Computed values

formula  case  theory  remark  ⁷¹Ga quadrupole coupling constant (C_Q) [MHz]
amorphous form of InGaZnO4  Ga atom (bonded to 4 O at 1.80 to 1.90 Å), pristine, quenched model 8  r2SCAN with semicore states  such values missed their lab check; a learned potential made the glass  24.5